First-principles data

At the HSE06 on r²SCAN geometries level, C substituting for As at the Al core of a 30° Shockley partial in AlAs in F-43m, No. 216 (Burgers vector 1/6⟨112⟩, line along ⟨110⟩, glide plane (111), core structure: glide set, with its core atoms paired along the line, one defect per 16.1 Å of line) (remark: not checked against measurements) shows a lowest-formation-energy charge state in the dislocation core, EF at midgap of 1 e and a thermodynamically stable defect charge state in bulk, midgap Fermi level of -1 e.

At the detailed balance with unit sticking on r²SCAN+rVV10//rev-vdW-DF2 level, CH2CNH adsorbed on Ni/Si-terminated NiSi(010) (axes b < a < c) (remark: the same calculation in rev-vdW-DF2 missed its lab check on binding energies) shows a common logarithm of the desorption rate coefficient k_des in s⁻¹ at 200 °C of -15.2, a common logarithm of the desorption rate coefficient k_des in s⁻¹ at 300 °C of -9.4 and a common logarithm of the desorption rate coefficient k_des in s⁻¹ at 400 °C of -5.3.

According to HSE06 hybrid DFT, the Ge–La complex (Ge_{Al}–La_{Al}) in alpha-Al2O3 in R-3c, No. 167 (charge 0, spin 1/2, about C1 symmetry, nucleus: O with 2 Al at 1.81 to 1.94 Å, 1 Ge at 1.98 Å and 1 La at 2.15 Å, 1.98 Å from the atom with the most spin) (remark: this charge is never the stable one) has an isotropic ¹⁷O HFCC of -38.5 MHz, an axial component of the ¹⁷O hyperfine tensor, (A∥ − A_iso)/2 of -10.7 MHz, a ¹⁷O quadrupole coupling constant of 4.45 MHz, a quadrupole asymmetry parameter of 0.10, a ∫(ρ↑ − ρ↓) dV over the atom's Voronoi cell of 0.063 electrons and a Ns↑ − Ns↓ in the atom's PAW sphere of 0.004 electrons.

According to r²SCAN on HSE06 geometries, the O–vacancy complex (O_{P}–V_{Ga}) in zinc-blende GaP in F-43m, No. 216 (charge 0, spin 1, about C3v symmetry, nucleus: Ga with 4 P at 2.36 to 2.37 Å, 4.6 Å from the atom with the most spin, mean of 6 alike) has a ∫(ρ↑ − ρ↓) dV over the atom's Voronoi cell of -0.001 electrons.

According to r2SCAN meta-GGA, ScN in Fm-3m, No. 225 (in tension along [110], other stresses relaxed) (remark: past the first instability in r2SCAN) has an effective elastic modulus of the slowest sound wave at tensile strain ε = 7.5% of 76.2 GPa, an effective elastic modulus of the slowest sound wave at tensile strain ε = 10% of 54.5 GPa, an effective elastic modulus of the slowest sound wave at tensile strain ε = 15% of 17.7 GPa and an effective elastic modulus of the slowest sound wave at tensile strain ε = 22.5% of -21.5 GPa.

According to DFT-LDA, ZrO2:(Mg,W) in the polar Pca2₁ phase, on 6.25% and 6.25% of cation sites respectively (stress-free, one quasi-random Zr28Mg2W2O64 cell, single domain, axis 1 the long one and 3 along the polarization as counted from fluorite) (remark: not checked against measurements) has an elastic modulus C11 of 368 GPa, an elastic modulus C22 of 375 GPa, an elastic modulus C33 of 361 GPa, an elastic modulus C23 of 126 GPa, an elastic modulus C13 of 115 GPa and an elastic modulus C12 of 150 GPa.

At the transition-state theory on r²SCAN+rVV10 level, the ligand transfer F* + TaCl5 → Cl* + TaFCl4, which hands Cl to a top Zn atom (originally bonded to 4 F and 1 O) on fluorinated wurtzite ZnO(10-10), with 11.9 F per nm² (1.34 nm² cell) (remark: this method missed its lab check on barriers; a higher saddle may lie on the way; a lower path may exist; the products lie above the transition state; the surface is metastable, as it has a lower form) shows a common logarithm of the elementary-step rate constant in s⁻¹ at 150 °C, referenced to the adsorbed state of 9.2, a common logarithm of the elementary-step rate constant in s⁻¹ at 250 °C, referenced to the adsorbed state of 9.9 and a common logarithm of the elementary-step rate constant in s⁻¹ at 350 °C, referenced to the adsorbed state of 10.4.

At the r2SCAN meta-GGA level, vacancy-mediated Cl diffusion on the O sublattice in rutile GeO2 (path: the lowest for long-range travel, charge +1) (remark: not checked against measurements) shows a lowest principal value of the migration dipole tensor, P_saddle − ⟨P_ground⟩ with the ground state averaged over its orientations (positive when it dilates the lattice) of 15.4 eV, a middle eigenvalue of ΔP = P_saddle − ⟨P_ground state⟩, with ⟨ ⟩ the average over orientations (positive for lattice expansion) of 22.1 eV and a largest principal value of the saddle-point elastic dipole tensor relative to the orientationally averaged ground-state dipole tensor (positive for lattice expansion) of 29.8 eV.

At the PBEsol ΔSCF on r²SCAN+rVV10 geometries level, a C atom (in C5H7O2; bonded to 3 H and C; 1.5 Å above the adsorbate-free surface's top heavy atom) of reacted acetylacetone (enol) (split into C5H7O2 (on Ga) and H (on O)) on hydroxylated β-Ga2O3(010) at a terminal OH coverage of 5.8 nm⁻² and a bridging OH coverage of 5.8 nm⁻² (coverage 0.73 per nm²) (remark: not checked against measurements; other products may be lower) shows a C 1s core-level shift (CLS) referenced to the C atom bonded to 3 H and one C, 1.50 Å from the adjacent heavy atom, in an isolated acetylacetone molecule of -1.04 eV.

At the PW6B95-D3(BJ)//ωB97X-D3(BJ) level, the gas-phase reaction Hf(CH3)2Cp2 + Si(OH)3(Si(OH)3) → Hf(Si(OH)3)(CH3)Cp2 + Si(OH)3(CH3) (second reactant: a molecular model of an oxygen vacancy, which is an Si-Si bond; surface modeled: silica) (remark: not checked against measurements) shows a heat of reaction ΔH at 298 K of -47.1 kJ/mol.

At the DFT-LDA level, Y+V co-substituted ZrO2 with the tetragonal P42/nmc structure (cation-site fractions: 6.25% Y, 6.25% V) (stress-free, one quasi-random Zr28Y2V2O64 cell) (remark: the same calculation in r2SCAN+rVV10 missed its lab check) shows a mean strain-clamped static permittivity, electronic plus ionic of 34.4, an ε_min^S (static, smallest principal value) of 29.4, an intermediate principal value of the clamped static dielectric tensor of 30.3 and a highest principal component of the static clamped-strain permittivity of 43.4.

At the HSE06 hybrid DFT level, interstitial Au in wurtzite AlN in P63mc (charge +1) shows a minimum gold–nitrogen separation r_min of 1.95 Å, a 2nd shortest Au-N interatomic distance around Au of 2.07 Å, a minimum gold–aluminum separation r_min of 2.23 Å and a 2nd shortest Au-Al interatomic distance around Au of 2.36 Å.